First-principles data

Compound & System & Functional & Remark & Result \\
\hline
amorphous InGaZnO4 & O atom (bonded to 2 Ga and 2 Zn; 3.48 Å from the defect) at an O vacancy holding one H (charge +1; as H on metal; the missing O was bonded to 2 In, 1 Ga and 1 Zn; nearest metals Ga at 2.0 Å, In at 2.3 Å, Zn at 2.3 Å, In at 2.4 Å and Zn at 3.3 Å) & r²SCAN & such values missed their lab check; a learned potential made the glass & C_Q(¹⁷O) 4.41 MHz; electric-field-gradient (EFG) asymmetry η 0.56 \\
amorphous indium gallium zinc oxide with an atomic ratio of In:Ga:Zn = 5:1:6 & O atom (bonded to 1 In, 1 Ga and 1 Zn; 2.60 Å from the defect) at interstitial H (charge -1; as a hydroxyl; nearest metals Zn at 2.4 Å, Ga at 2.5 Å, Zn at 2.6 Å, In at 2.8 Å and In at 3.0 Å) & HSE06 on r2SCAN geometries & such values missed their lab check; a learned potential made the glass; it may ionize in a larger cell; metals trap two of the electrons, and in HSE06 such forms are almost never as stable as charge +1 & C_Q(¹⁷O) 3.64 MHz \\
amorphous indium gallium zinc oxide with an atomic ratio of In:Ga:Zn = 1:3:2 & O atom (bonded to 1 In and 2 Ga; 3.92 Å from the defect) at an O vacancy holding two H (charge +2; as one H on metal and a hydroxyl; the missing O was bonded to 1 In, 1 Ga and 2 Zn; nearest metals Ga at 1.7 Å, Zn at 2.1 Å, Zn at 2.3 Å, In at 2.8 Å and Ga at 3.5 Å) & HSE06 on r2SCAN geometries & such values missed their lab check; a learned potential made the glass & C_Q(¹⁷O) 5.26 MHz \\
amorphous Ga$_{2}$O$_{3}$ & O atom (bonded to 3 Ga; 2.85 Å from the defect) at an O vacancy holding two H (charge +2; as one H on metal and a hydroxyl; the missing O was bonded to 3 Ga; nearest metals Ga at 1.8 Å, Ga at 1.9 Å, Ga at 2.2 Å, Ga at 2.8 Å and Ga at 2.9 Å) & HSE06 on r2SCAN geometries & such values missed their lab check; a learned potential made the glass & C_Q(¹⁷O) 6.47 MHz \\
amorphous In-Ga-Zn oxide (In:Ga:Zn = 1:3:6) & O atom (bonded to 1 Ga and 3 Zn; 3.05 Å from the defect) at an O vacancy (charge +2; the missing O was bonded to 4 Zn; nearest metals Zn at 2.2 Å, Zn at 2.3 Å, Zn at 2.5 Å, Zn at 2.6 Å and Zn at 2.7 Å) & r²SCAN & such values missed their lab check; a learned potential made the glass & C_Q(¹⁷O) 3.68 MHz; electric-field-gradient (EFG) asymmetry η 0.35 \\
amorphous indium gallium zinc oxide with an atomic ratio of In:Ga:Zn = 4:2:3 & O atom (bonded to 3 In; 3.91 Å from the defect) at an O vacancy holding two H (charge +2; as one H on metal and a hydroxyl; the missing O was bonded to 3 In; nearest metals In at 2.0 Å, In at 2.2 Å, In at 2.2 Å, Ga at 3.0 Å and Zn at 3.1 Å) & r²SCAN & such values missed their lab check; a learned potential made the glass & C_Q(¹⁷O) 6.27 MHz; electric-field-gradient (EFG) asymmetry η 0.31 \\
amorphous indium gallium zinc oxide with an atomic ratio of In:Ga:Zn = 2:1:1 & O atom (bonded to 1 Ga and 2 Zn; 3.32 Å from the defect) at interstitial H (charge -1; as H on metal; nearest metals In at 1.8 Å, Ga at 2.4 Å, In at 2.6 Å, In at 3.2 Å and Zn at 3.4 Å) & LAK on r2SCAN geometries & such values missed their lab check; a learned potential made the glass; usually not the lowest form at this charge; includes a lasting rearrangement of the glass & C_Q(¹⁷O) 5.00 MHz \\
a-In-Ga-O (cation ratio In:Ga = 2:1) & O atom (bonded to 2 In and 1 Ga; 1.59 Å from the defect) at an O vacancy holding two H (charge +2; as one H on metal and a hydroxyl; the missing O was bonded to 4 In; nearest metals In at 2.1 Å, In at 2.2 Å, In at 2.3 Å, In at 2.6 Å and In at 3.6 Å) & r²SCAN & such values missed their lab check; a learned potential made the glass & C_Q(¹⁷O) -2.94 MHz; electric-field-gradient (EFG) asymmetry η 0.31 \\
amorphous indium gallium zinc oxide with an atomic ratio of In:Ga:Zn = 1:1:4 & O atom (of a hydroxyl; neighbours Zn at 2.20 Å (which has 6 O), In at 2.22 Å (5 O), Zn at 2.30 Å (4 O), In at 2.53 Å (5 O); H at 0.984 Å; 0.98 Å from the defect) at interstitial H (charge -1; as a hydroxyl; nearest metals Zn at 2.2 Å, Zn at 2.7 Å, In at 2.7 Å, Zn at 2.7 Å and Zn at 2.8 Å) & r²SCAN & such values missed their lab check; a learned potential made the glass; it may ionize in a larger cell; metals trap two of the electrons, and in HSE06 such forms are almost never as stable as charge +1 & C_Q(¹⁷O) -4.58 MHz; electric-field-gradient (EFG) asymmetry η 0.41 \\
a-Ga-Zn-O (cation ratio Ga:Zn = 5:1) & O atom (bonded to 3 Ga; 2.64 Å from the defect) at interstitial H (charge +1; as a hydroxyl; nearest metals Ga at 2.4 Å, Ga at 2.6 Å, Ga at 2.6 Å, Ga at 2.8 Å and Ga at 3.4 Å) & LAK on r2SCAN geometries & such values missed their lab check; a learned potential made the glass; includes a lasting rearrangement of the glass & C_Q(¹⁷O) 4.78 MHz \\
amorphous indium gallium zinc oxide with an atomic ratio of In:Ga:Zn = 2:2:1 & O atom (bonded to 1 In and 2 Ga at 1.81 to 2.09 Å), non-defective cell, melt-quench realization 2 & r2SCAN with semicore states & such values missed their lab check; a learned potential made the glass & C_Q(¹⁷O) 5.13 MHz \\
amorphous indium gallium zinc oxide with an atomic ratio of In:Ga:Zn = 1:2:1 & O atom (bonded to 2 Ga and 1 Zn; 4.00 Å from the defect) at an O vacancy (charge 0; the missing O was bonded to 3 Ga; nearest metals Ga at 1.6 Å, Ga at 1.8 Å, Ga at 2.4 Å, Zn at 2.7 Å and Ga at 3.5 Å) & r²SCAN & such values missed their lab check; a learned potential made the glass & C_Q(¹⁷O) 4.69 MHz; electric-field-gradient (EFG) asymmetry η 0.54 \\
a-In-Zn-O (cation ratio In:Zn = 1:3) & O atom (bonded to 1 In and 3 Zn; 2.84 Å from the defect) at an O vacancy (charge 0; the missing O was bonded to 1 In and 3 Zn; nearest metals Zn at 1.7 Å, In at 1.9 Å, Zn at 2.1 Å, Zn at 2.4 Å and Zn at 3.2 Å) & LAK on r2SCAN geometries & such values missed their lab check; a learned potential made the glass; it may ionize in a larger cell & C_Q(¹⁷O) 2.32 MHz \\
amorphous indium gallium zinc oxide with an atomic ratio of In:Ga:Zn = 5:1:3 & O atom (bonded to 2 In and 1 Zn at 1.97 to 2.13 Å), non-defective cell, melt-quench realization 3 & r2SCAN with semicore states & such values missed their lab check; a learned potential made the glass & C_Q(¹⁷O) 2.95 MHz \\
amorphous In-Ga-Zn oxide (In:Ga:Zn = 1:1:2) & O atom (bonded to 1 Ga and 2 Zn; 2.77 Å from the defect) at an O vacancy (charge 0; the missing O was bonded to 1 In and 3 Zn; nearest metals In at 1.6 Å, Zn at 1.8 Å, Zn at 2.3 Å, Zn at 2.4 Å and Ga at 3.6 Å) & r²SCAN & such values missed their lab check; a learned potential made the glass & C_Q(¹⁷O) 5.38 MHz; electric-field-gradient (EFG) asymmetry η 0.40 \\
amorphous indium gallium zinc oxide with an atomic ratio of In:Ga:Zn = 4:1:1 & O atom (bonded to 2 In, 1 Ga and 1 Zn at 2.00 to 2.13 Å), non-defective cell, melt-quench realization 4 & HSE06 on r2SCAN geometries & such values missed their lab check; a learned potential made the glass & C_Q(¹⁷O) -1.92 MHz \\
amorphous In-Ga oxide (In:Ga = 3:1) & O atom (bonded to 2 In and 1 Ga; 3.55 Å from the defect) at an O vacancy (charge 0; the missing O was bonded to 3 In; nearest metals In at 1.8 Å, In at 2.2 Å, In at 2.3 Å, In at 2.8 Å and Ga at 3.8 Å) & HSE06 on r2SCAN geometries & such values missed their lab check; a learned potential made the glass; the sign means little, as η is near 1 & C_Q(¹⁷O) 3.68 MHz \\
a-In-Ga-O (cation ratio In:Ga = 1:1) & O atom (of a hydroxyl; neighbours In at 2.18 Å (which has 6 O), In at 2.22 Å (6 O), In at 2.38 Å (7 O); H at 0.980 Å; 0.98 Å from the defect) at interstitial H (charge +1; as a hydroxyl; nearest metals In at 2.6 Å, In at 2.7 Å, In at 2.7 Å, In at 3.0 Å and Ga at 3.0 Å) & HSE06 on r2SCAN geometries & such values missed their lab check; a learned potential made the glass; includes a lasting rearrangement of the glass & C_Q(¹⁷O) -5.38 MHz; electric-field-gradient (EFG) asymmetry η 0.27 \\
amorphous In-Ga-Zn oxide (In:Ga:Zn = 3:1:1) & O atom (bonded to 2 In and 1 Ga at 1.88 to 2.28 Å), defect-free, quenched sample 2 & r2SCAN with semicore states & such values missed their lab check; a learned potential made the glass & C_Q(¹⁷O) 3.81 MHz \\
amorphous In-Ga-Zn oxide (In:Ga:Zn = 3:1:2) & O atom (bonded to 3 In and 1 Zn; 2.68 Å from the defect) at an O vacancy holding one H (charge +1; as H on metal; the missing O was bonded to 2 In and 2 Zn; nearest metals Zn at 1.8 Å, In at 2.1 Å, In at 2.5 Å, Zn at 2.6 Å and In at 3.1 Å) & HSE06 on r2SCAN geometries & such values missed their lab check; a learned potential made the glass & C_Q(¹⁷O) -2.64 MHz \\
a-Ga-Zn-O (cation ratio Ga:Zn = 2:1) & O atom (bonded to 2 Ga and 1 Zn; to 2 Ga and 2 Zn without the defect; 2.88 Å from the defect) at an O vacancy holding one H (charge +1; as H on metal; the missing O was bonded to 2 Ga and 1 Zn; nearest metals Ga at 1.8 Å, Zn at 2.2 Å, Ga at 2.8 Å, Ga at 3.1 Å and Ga at 3.3 Å) & LAK on r2SCAN geometries & such values missed their lab check; a learned potential made the glass & C_Q(¹⁷O) 4.00 MHz \\
amorphous indium gallium zinc oxide with an atomic ratio of In:Ga:Zn = 10:1:1 & O atom (bonded to 2 In and 1 Ga; to 2 In, 1 Ga and 1 Zn without the defect; 3.07 Å from the defect) at an O vacancy holding one H (charge +1; as H on metal; the missing O was bonded to 3 In; nearest metals In at 2.1 Å, In at 2.3 Å, In at 2.4 Å, In at 2.9 Å and Zn at 3.2 Å) & r²SCAN & such values missed their lab check; a learned potential made the glass & C_Q(¹⁷O) 4.34 MHz; electric-field-gradient (EFG) asymmetry η 0.86 \\